First-principles data

CsRbZrCl6 in P-31c
functional: r²SCAN+rVV10 shifted to the HSE06 gap
direct optical absorption onset E_onset at 1 μm⁻¹: 5.09 eV
computed absorption onset relative to the band gap: 0.01 eV
direct optical absorption onset E_onset at 10 μm⁻¹: 5.13 eV
589 nm absorption coefficient due to k-conserving transitions: 0.00 per μm
ideal PCE at 0.5 μm absorber thickness (direct transitions only): 0.0 %

Cs3VF6 in P2_1/c
functional: r²SCAN+U shifted to the HSE06 gap
direct optical absorption onset E_onset at 1 μm⁻¹: 7.04 eV
computed absorption onset relative to the band gap: 3.31 eV
direct optical absorption onset E_onset at 10 μm⁻¹: 7.62 eV
589 nm absorption coefficient due to k-conserving transitions: 0.00 per μm
ideal PCE at 0.5 μm absorber thickness (direct transitions only): 0.1 %

KBi2SbO6 in R3
functional: r²SCAN shifted to the HSE06 gap with spin–orbit coupling
direct optical absorption onset E_onset at 1 μm⁻¹: 3.33 eV
computed absorption onset relative to the band gap: 0.20 eV
direct optical absorption onset E_onset at 10 μm⁻¹: 3.34 eV
589 nm absorption coefficient due to k-conserving transitions: 0.00 per μm
ideal PCE at 0.5 μm absorber thickness (direct transitions only): 2.0 %

BaYF5 in P2_1/m
functional: r²SCAN shifted to the HSE06 gap
direct optical absorption onset E_onset at 1 μm⁻¹: 9.28 eV
computed absorption onset relative to the band gap: 0.44 eV
direct optical absorption onset E_onset at 10 μm⁻¹: 10.15 eV
589 nm absorption coefficient due to k-conserving transitions: 0.00 per μm
ideal PCE at 0.5 μm absorber thickness (direct transitions only): 0.0 %

CrVO4-type VPO4 in Cmcm
functional: r²SCAN+U shifted to the HSE06 gap
direct optical absorption onset E_onset at 1 μm⁻¹: 3.38 eV
computed absorption onset relative to the band gap: 0.20 eV
direct optical absorption onset E_onset at 10 μm⁻¹: 3.44 eV
589 nm absorption coefficient due to k-conserving transitions: 0.00 per μm
ideal PCE at 0.5 μm absorber thickness (direct transitions only): 1.5 %

C34H35N3O2 in P1
functional: r²SCAN+rVV10 shifted to the HSE06 gap
direct optical absorption onset E_onset at 1 μm⁻¹: 3.97 eV
computed absorption onset relative to the band gap: 0.00 eV
direct optical absorption onset E_onset at 10 μm⁻¹: 3.98 eV
589 nm absorption coefficient due to k-conserving transitions: 0.00 per μm
ideal PCE at 0.5 μm absorber thickness (direct transitions only): 0.0 %

Rb2Ti(BO3)2 in R-3m
functional: r²SCAN shifted to the HSE06 gap
direct optical absorption onset E_onset at 1 μm⁻¹: 4.34 eV
computed absorption onset relative to the band gap: 0.75 eV
direct optical absorption onset E_onset at 10 μm⁻¹: 4.62 eV
589 nm absorption coefficient due to k-conserving transitions: 0.00 per μm
ideal PCE at 0.5 μm absorber thickness (direct transitions only): 0.0 %

Fe2Si2O7 in P21/c
functional: r²SCAN+U shifted to the HSE06 gap
direct optical absorption onset E_onset at 1 μm⁻¹: 4.31 eV
computed absorption onset relative to the band gap: 0.08 eV
direct optical absorption onset E_onset at 10 μm⁻¹: 4.54 eV
589 nm absorption coefficient due to k-conserving transitions: 0.00 per μm
ideal PCE at 0.5 μm absorber thickness (direct transitions only): 0.0 %

ZrSnCl6 in P-31c
functional: r²SCAN+rVV10 shifted to the HSE06 gap
direct optical absorption onset E_onset at 1 μm⁻¹: 3.60 eV
computed absorption onset relative to the band gap: 0.04 eV
direct optical absorption onset E_onset at 10 μm⁻¹: 3.60 eV
589 nm absorption coefficient due to k-conserving transitions: 0.00 per μm
ideal PCE at 0.5 μm absorber thickness (direct transitions only): 0.9 %

Rb4BeO3 in P-1
functional: r²SCAN shifted to the HSE06 gap
direct optical absorption onset E_onset at 1 μm⁻¹: 3.59 eV
computed absorption onset relative to the band gap: 0.45 eV
direct optical absorption onset E_onset at 10 μm⁻¹: 5.09 eV
589 nm absorption coefficient due to k-conserving transitions: 0.00 per μm
ideal PCE at 0.5 μm absorber thickness (direct transitions only): 0.9 %

Cs2GaH3P4O14 in P2_1/c
functional: r²SCAN shifted to the HSE06 gap
direct optical absorption onset E_onset at 1 μm⁻¹: 7.83 eV
computed absorption onset relative to the band gap: 0.74 eV
direct optical absorption onset E_onset at 10 μm⁻¹: 8.79 eV
589 nm absorption coefficient due to k-conserving transitions: 0.00 per μm
ideal PCE at 0.5 μm absorber thickness (direct transitions only): 0.0 %

La3AuGeS7 in P6_3
functional: r²SCAN shifted to the HSE06 gap
direct optical absorption onset E_onset at 1 μm⁻¹: 3.02 eV
computed absorption onset relative to the band gap: 0.35 eV
direct optical absorption onset E_onset at 10 μm⁻¹: 3.32 eV
589 nm absorption coefficient due to k-conserving transitions: 0.00 per μm
ideal PCE at 0.5 μm absorber thickness (direct transitions only): 4.5 %

TaNbO5 in Cc
functional: r²SCAN shifted to the HSE06 gap
direct optical absorption onset E_onset at 1 μm⁻¹: 4.44 eV
computed absorption onset relative to the band gap: 0.13 eV
direct optical absorption onset E_onset at 10 μm⁻¹: 4.82 eV
589 nm absorption coefficient due to k-conserving transitions: 0.00 per μm
ideal PCE at 0.5 μm absorber thickness (direct transitions only): 0.0 %

SrNi2(AsO4)2 in R-3
functional: r²SCAN+U shifted to the HSE06 gap
direct optical absorption onset E_onset at 1 μm⁻¹: 5.42 eV
computed absorption onset relative to the band gap: 0.60 eV
direct optical absorption onset E_onset at 10 μm⁻¹: 5.61 eV
589 nm absorption coefficient due to k-conserving transitions: 0.00 per μm
ideal PCE at 0.5 μm absorber thickness (direct transitions only): 0.0 %

C8H8NO9Pr in P-1
functional: r²SCAN+rVV10 shifted to the HSE06 gap
remark: 4f levels left out
direct optical absorption onset E_onset at 1 μm⁻¹: 3.74 eV
computed absorption onset relative to the band gap: 0.10 eV
direct optical absorption onset E_onset at 10 μm⁻¹: 3.82 eV
589 nm absorption coefficient due to k-conserving transitions: 0.00 per μm
ideal PCE at 0.5 μm absorber thickness (direct transitions only): 0.4 %

RbKTeF6 in P3
functional: r²SCAN shifted to the HSE06 gap
direct optical absorption onset E_onset at 1 μm⁻¹: 6.37 eV
computed absorption onset relative to the band gap: 0.11 eV
direct optical absorption onset E_onset at 10 μm⁻¹: 6.37 eV
589 nm absorption coefficient due to k-conserving transitions: 0.00 per μm
ideal PCE at 0.5 μm absorber thickness (direct transitions only): 0.0 %